Calculated properties

| Compound | System | Theory | Remark | Result |
|---|---|---|---|---|
| hydroxylated monoclinic HfO2(-111), with 2.3 terminal OH and 2.3 bridging OH per nm² | ordered monolayer of the silanetriol C8H20O3Si (O-H* + R-Si(OH)3 → O-Si(OH)2R* + H2O, R = octyl), 4.58 molecules per nm², 2 per cell | rev-vdW-DF2 | this kind of calculation missed its lab check; the silanes aren't cross-linked | d$_{SAM}$ (top uncoated-surface atom to top adsorbate atom, excl. H) 11.0 angstrom |
| amorphous In-Zn oxide (In:Zn = 1:3) | O atom (bonded to 1 In and 3 Zn; 2.73 Å from the defect) at an O vacancy holding one H (charge -1; as H on metal; the missing O was bonded to 1 In and 3 Zn; nearest metals Zn at 1.9 Å, Zn at 2.0 Å, Zn at 2.1 Å, In at 2.2 Å and Zn at 3.1 Å) | r2SCAN | such values missed their lab check; a learned potential made the glass; it may ionize in a larger cell; metals trap two of the electrons, and in HSE06 such forms are almost never as stable as charge +1 | C_Q(¹⁷O) -2.16 MHz; EFG tensor asymmetry 0.79 |
| Mo at the grain boundary of a Σ3 (112)[1$\bar{1}$0] symmetric tilt bicrystal of fcc Ir | taking the place of iridium atoms, 1.38 solute atoms per square nanometre | LAK + Landauer transport | the same calculation in r2SCAN missed its lab check on pure metals' clean boundaries; the solute hardly binds there; the solute's site lies off the boundary plane; may not be converged | solute contribution to the specific grain boundary resistance 0.054 fΩ m²; ASR (area-specific resistance) 0.657 fΩ m²; mean probability of electron backscattering at the interface 56.3 %; Landauer G/A 0.8570 ×10¹⁵ S/m² |
| ZnSe | point defect Ge$_{\mathrm{Zn}}$, neutral point defects, number density 1·10²⁰ cm⁻³ | HSE06 (partly with r2SCAN force constants) + T-matrix and Boltzmann transport | the same calculation in r2SCAN missed its lab check; from a small supercell, whose images affect the defect strongly | lattice thermal conductivity at 300 K with defect scattering from the mass difference only 17.5 W/(m K); κ$_L$ (300 K, defect IFC perturbation only) 10.0 W/(m K) |
| AlN | Zn$_{\mathrm{Al}}$–Zn$_{\mathrm{Al}}$, charge -1, spin 1/2, about Cs symmetry, nucleus: Al with 4 N at 1.86 to 1.90 Å, 1.86 Å from the atom with the most spin, mean of 2 alike | PBEsol on HSE06 geometries | the isotropic part lacks core polarization | isotropic component of the aluminum-27 hyperfine interaction -15.2 MHz; b(²⁷Al) = (A$_∥$ − A$_{iso}$)/2 0.41 MHz |
| gaseous AlCl(OH)2 | name: chlorodihydroxoaluminium | binary-encounter-Bethe (BEB) theory on G0W0 levels//ωB97X-D3(BJ) | not checked against measurements | electron energy E$_{max}$ at peak ionization cross section 80 eV |
| α-cristobalite SiO2(101) with 4.9 single silanols per nm² | band of the C-H stretch of CH bonded to two C and Zr (5 modes per cell) at the reacting site after the step O-SiMe3* + ZrCp(NMe2)3 → O-Zr(C5H5)(NMe2)2* + SiMe3(NMe2) (earlier: SiMe3(NMe2) binds at O-H and loses NMe2 as HNMe2), 1.6 nm² cell | r2SCAN+rVV10 | such values missed their lab check in r2SCAN+rVV10; the product may have lower forms | harmonic vibrational frequency of the band's lowest mode 3200 cm⁻¹; harmonic wave number of the uppermost mode in the band 3231 cm⁻¹ |
| tetragonal rutile SnO$_2$ | point defect Y$_{\mathrm{Sn}}$, charge +1, spin 1, about C2v symmetry, nucleus: Sn with 6 O at 2.00 to 2.16 Å, 2.16 Å from the atom with the most spin, mean of 2 alike | PBEsol on HSE06 geometries | not a gapped ground state in this method; the isotropic part lacks core polarization | Fermi contact term of the ¹¹⁹Sn hyperfine interaction 79.1 MHz; A$_{dip}$(¹¹⁹Sn) (A∥ = A$_{iso}$ + 2A_dip) 1.59 MHz |
| (110) surface of germanium with one F atop every top-layer Ge atom | etch step (*Ge)GeF3 + Br(g) → *Ge• + GeBrF3(g) (Br• breaking the last Ge-Ge back bond; once the site has reacted with 2 F2), surface area of 1.36 nm² per cell | RPBE//r2SCAN+rVV10 | not checked against measurements; other bonds change too | reaction energy of the product desorption step -0.52 eV |
| reaction Ru(hfac)2(CO)2* → Ru(CF3C(O)CC(CF3)O)(hfac)(CO)2* + H* on Ru(0001) precovered with 5.0 O per nm² | 1.59 nm² cell, hfac: hexafluoroacetylacetonate | r2SCAN+rVV10//rev-vdW-DF2 | the same calculation in rev-vdW-DF2 missed its lab check on clean surfaces' barriers; the barrier may be too high, as the path starts above the reactants' lowest state | barrier height from the adsorbed reactant to the transition state 1.27 eV; transition-state destabilisation relative to the clean surface, both energies referenced to the gas (positive = less stable) 1.29 eV |
| bare Cu(111) | band of the C-H stretch of CH bonded to two C (one mode per cell) at the reacting site after the step RuCp2 → Ru(C5H5)* + C5H5*, 0.9 nm² cell | r2SCAN+rVV10 | not checked against measurements; the product may have lower forms | infrared band strength per cell for out-of-plane polarisation 0.0 km/mol |
| bare (110)-oriented RuO$_2$ surface | ordered monolayer of the phosphonic acid C6H7O3P (R-PO(OH)2 → RPO3H* + H*, R = phenyl, H* on a surface anion), 3.4 molecules/nm², 2 per cell | optB88-vdW on rev-vdW-DF2 geometries | this kind of calculation missed its lab check; r2SCAN+rVV10's magnetism here may be an artefact; such changes were mostly too negative; noisy by about 0.05 eV; without spin, though the layer may be magnetic | overlayer-induced change in work function ΔW -0.73 eV |
| ZrO$_2$(001) (monoclinic, clean surface) | ordered monolayer of the sulfonic acid C18H38O3S (R-SO3H → RSO3* + H*, R = octadecyl, H* on a surface anion), 2.48 molecules/nm², 2 per cell | optB88-vdW on rev-vdW-DF2 geometries | not checked against measurements; the surface may rebuild to a lower form; includes a rearrangement of the surface | energy change per molecule on reaction of the gas with the uncoated surface (negative if energy is released) -4.81 eV |
| free-standing ($\bar{1}$11) slab of monoclinic (P21/c) ZrO$_2$ with 6 cation layers | Nd-doped in the first subsurface cation layer, 2 Nd on Zr sites and 1 oxygen vacancy per 44 Å², unpassivated | LDA on r2SCAN+rVV10 geometries | the same calculation in r2SCAN+rVV10 missed its lab check; includes a move of the O vacancy to the surface | E$_{seg}$, energy with the dopants at the segregated site minus that with them at the film center -0.528 eV per Nd |
| amorphous indium gallium oxide with an atomic In:Ga ratio of 2:1 | metal atom (of those within 4 Å) whose 1s level changes most at an O vacancy (charge +2) | HSE06 ΔSCF on r2SCAN geometries | not checked against measurements; a learned potential made the glass; without the cell's charged background, about 0.2 eV higher per unit of positive charge; some sites include a lasting rearrangement of the glass | mean In 3d core-level binding-energy shift over 21 In sites (relative to the In mean in the defect-free film) 0.30 eV; min. ΔBE(In 3d) (21 In sites, vs. mean In BE of the defect-free film) -0.69 eV; maximum ΔE$_B$(In 3d) over 21 In-occupied sites, referenced to the mean for In in the defect-free film 0.82 eV; mean In 3d binding energy of the 4 sites bound to 4 O minus that of all In atoms in the defect-free film 0.62 eV; mean In 3d binding energy of the 12 sites bound to 5 O minus that of all In atoms in the defect-free film 0.38 eV; mean In 3d binding energy of the 5 sites bound to 6 O minus that of all In atoms in the defect-free film -0.16 eV |
| N$_2$H$_4$* dissociation to NH$_2$NH* + H* on NH/Mo(321) with 12.6 NH species/nm² | in-plane cell area 1.11 nm² | r2SCAN+rVV10//rev-vdW-DF2 | the same calculation in rev-vdW-DF2 missed its lab check on clean surfaces' barriers; any barrier to entering the layer is left out | apparent activation barrier, referenced to the gas-phase reactant -0.66 eV |